{"compound": "sulphotsumoite (Bi3Te2S)", "method": "HSE", "calculated ε(lowest unoccupied) − ε(highest occupied) [eV]": 0.017}
{"compound": "ScBiSe3", "space_group": "R3m, rhombohedral", "system": "Ti-on-Sc substitution, Ti doping level: 14.3%", "method": "HSE06+D3(BJ)", "calculated ε(lowest unoccupied) − ε(highest occupied) [eV]": 1.643, "net μ_spin per cell [μB]": 1, "largest local spin magnetic moment μ_spin [μB]": 0.897}
{"compound": "Sn8GeSi7", "space_group": "P-4, tetragonal", "system": "neutral vacant Sn site (site 4 of 4), supercell of 32 atoms", "method": "HSE", "calculated ε(lowest unoccupied) − ε(highest occupied) [eV]": 0.000}
{"compound": "Cs2LiIrBr6", "space_group": "P-3m1, trigonal", "system": "Te-on-Br substitution, 1 of 18 replaced", "method": "DD-RSH-CAM", "calculated ε(lowest unoccupied) − ε(highest occupied) [eV]": 2.618, "net μ_spin per cell [μB]": 1, "largest local spin magnetic moment μ_spin [μB]": 0.441}
{"compound": "Na2Ba2UO2S4", "space_group": "P-1", "system": "neutral Ba interstitial, 44-atom cell", "method": "HSE", "calculated ε(lowest unoccupied) − ε(highest occupied) [eV]": 1.565, "net μ_spin per cell [μB]": 2, "largest local spin magnetic moment μ_spin [μB]": 1.099}
{"compound": "SnGe12Si", "space_group": "R3m, rhombohedral", "system": "neutral vacant Ge site (site 9 of 12), supercell of 42 atoms", "method": "r2SCAN+SOC", "calculated ε(lowest unoccupied) − ε(highest occupied) [eV]": 0.000}
{"compound": "Ga2Te5", "space_group": "I4/m, tetragonal", "system": "Ta-on-Te substitution (3-fold site), 1 of 20 replaced", "method": "GGA-PBEsol", "remark": "doubtful: the moment doesn't fit the electron count, so bands are partly filled on this k-mesh", "calculated ε(lowest unoccupied) − ε(highest occupied) [eV]": 0.000}
{"compound": "Hf2TiPd4As4", "space_group": "P1", "method": "optB86b-vdW", "calculated ε(lowest unoccupied) − ε(highest occupied) [eV]": 0.000}
{"compound": "Zn3Ta2O8", "space_group": "C2/c, monoclinic", "system": "As-on-Zn substitution (site 1 of 2), 1 of 6 replaced", "method": "DD-r2SCANH", "calculated ε(lowest unoccupied) − ε(highest occupied) [eV]": 2.464, "net μ_spin per cell [μB]": 1, "largest local spin magnetic moment μ_spin [μB]": 0.409}
{"compound": "Cu2CdSnS2Se2", "space_group": "C2, monoclinic", "system": "Ga-on-Sn substitution, 1 of 4 replaced", "method": "optB88-vdW", "calculated ε(lowest unoccupied) − ε(highest occupied) [eV]": 0.000}
{"compound": "Pb3Sn3S4Se2", "space_group": "P3m1, trigonal", "system": "neutral vacant Pb site (site 1 of 3), supercell of 36 atoms", "method": "GGA-PBEsol", "calculated ε(lowest unoccupied) − ε(highest occupied) [eV]": 0.000}
{"compound": "Ge2Sb4S3Te5", "space_group": "Cm, monoclinic", "system": "neutral S-on-Sb antisite (next to 3 S and 3 Te), supercell of 42 atoms", "method": "rev-vdW-DF2", "calculated ε(lowest unoccupied) − ε(highest occupied) [eV]": 0.000}
{"compound": "MgZn7O8", "space_group": "Cm, monoclinic", "system": "neutral vacant Zn site (site 5 of 7), supercell of 32 atoms", "method": "DD-RSH-CAM", "calculated ε(lowest unoccupied) − ε(highest occupied) [eV]": 1.725, "net μ_spin per cell [μB]": 2, "largest local spin magnetic moment μ_spin [μB]": 0.688}
{"compound": "Hf2N2O", "space_group": "C2/m, monoclinic", "system": "C-on-N substitution (next to 4 Hf and 1 N), C doping level: 8.33%", "method": "HSE06@PBE", "calculated ε(lowest unoccupied) − ε(highest occupied) [eV]": 1.279, "net μ_spin per cell [μB]": 1, "largest local spin magnetic moment μ_spin [μB]": 0.143}
{"compound": "Cd3Hg2S4Se", "space_group": "F222, orthorhombic", "system": "Al-on-Cd substitution (site 2 of 2), 1 of 9 replaced", "method": "rev-vdW-DF2", "calculated ε(lowest unoccupied) − ε(highest occupied) [eV]": 0.000}
{"compound": "Sn2Ge5Si9", "space_group": "P1, triclinic", "system": "Mg-on-Sn substitution (next to 2 Ge and 2 Si), 1 of 4 replaced", "method": "HSE", "calculated ε(lowest unoccupied) − ε(highest occupied) [eV]": 0.000}
{"compound": "SiO2", "space_group": "C2, monoclinic", "system": "vanadium-on-Si substitution (site 4 of 4), V doping level: 5%", "method": "HSE", "calculated ε(lowest unoccupied) − ε(highest occupied) [eV]": 2.925, "net μ_spin per cell [μB]": 1, "largest local spin magnetic moment μ_spin [μB]": 0.721}
{"compound": "tetragonal PbTiO3", "space_group": "P4mm, tetragonal", "system": "Sb-on-Pb substitution, 1 of 8 replaced", "method": "HSE", "calculated ε(lowest unoccupied) − ε(highest occupied) [eV]": 0.000, "largest local spin magnetic moment μ_spin [μB]": 0.158}
{"compound": "Na2CdBr4", "space_group": "Cmmm, orthorhombic", "system": "neutral Na-on-Cd antisite, supercell of 28 atoms", "method": "HSE", "calculated ε(lowest unoccupied) − ε(highest occupied) [eV]": 0.000, "net μ_spin per cell [μB]": 1, "largest local spin magnetic moment μ_spin [μB]": 0.152}
{"compound": "beta-MoSi2", "space_group": "P6222", "system": "Sn substituting for Si, 2.78% Sn", "method": "GGA-PBEsol", "remark": "doubtful: the cell isn't fully relaxed", "calculated ε(lowest unoccupied) − ε(highest occupied) [eV]": 0.000}
{"compound": "Sn3Ge12Si", "space_group": "P3m1, trigonal", "system": "C-on-Sn substitution (site 2 of 3), 1 of 9 replaced", "method": "r2SCAN+rVV10", "calculated ε(lowest unoccupied) − ε(highest occupied) [eV]": 0.000}
{"compound": "Cs4Au3Ag", "space_group": "Pmm2", "method": "HSE", "calculated ε(lowest unoccupied) − ε(highest occupied) [eV]": 0.000}
{"compound": "Sn3GeSSe7", "space_group": "P3m1", "system": "Sb substituting for Se (site 7 of 7), 1 in 28", "method": "r²SCAN", "calculated ε(lowest unoccupied) − ε(highest occupied) [eV]": 0.000}
{"compound": "Sr2BeP2", "space_group": "Cmc21, orthorhombic", "system": "neutral Li in an interstitial position, supercell of 30 atoms", "method": "r2SCAN+D4+SOC", "calculated ε(lowest unoccupied) − ε(highest occupied) [eV]": 0.000}
{"compound": "Cd2HgSe2Te", "space_group": "P3m1, trigonal", "system": "Sb-on-Te substitution, 1 of 4 replaced", "method": "DFT-LDA", "calculated ε(lowest unoccupied) − ε(highest occupied) [eV]": 0.000}
{"compound": "PbSe2", "space_group": "I4/mcm", "system": "V substituting for Pb, 6.25% V", "method": "r²SCAN", "remark": "doubtful: the moment doesn't fit the electron count, so bands are partly filled on this k-mesh", "calculated ε(lowest unoccupied) − ε(highest occupied) [eV]": 0.000}
{"compound": "Ti3Ni4Si4", "space_group": "C2/m, monoclinic", "method": "optB88-vdW", "calculated ε(lowest unoccupied) − ε(highest occupied) [eV]": 0.000}
{"compound": "bixbyite In2O3", "space_group": "Ia-3, cubic", "system": "Cr-on-In substitution (site 1 of 2), 1 of 16 replaced", "method": "DSH", "calculated ε(lowest unoccupied) − ε(highest occupied) [eV]": 3.744, "net μ_spin per cell [μB]": 3, "largest local spin magnetic moment μ_spin [μB]": 2.729}
{"compound": "Ga2Al2PAs3", "space_group": "Pmm2, orthorhombic", "system": "neutral vacant As site (site 2 of 2), supercell of 32 atoms", "method": "HSE", "calculated ε(lowest unoccupied) − ε(highest occupied) [eV]": 0.000}
{"compound": "Ga5BAs6", "space_group": "Cm", "system": "neutral As vacancy (site 3 of 6), 72-atom cell", "method": "AM05", "calculated ε(lowest unoccupied) − ε(highest occupied) [eV]": 0.000}
{"compound": "Cu2ZnSnS4", "space_group": "Pmn21, orthorhombic", "system": "In-on-Zn substitution, 1 of 4 replaced", "method": "HSE", "calculated ε(lowest unoccupied) − ε(highest occupied) [eV]": 0.000}
{"compound": "HfSn2S2Se4", "space_group": "P3m1, trigonal", "system": "Cl-on-S substitution (next to 3 Hf), 1 of 8 replaced", "method": "rVV10", "calculated ε(lowest unoccupied) − ε(highest occupied) [eV]": 0.000}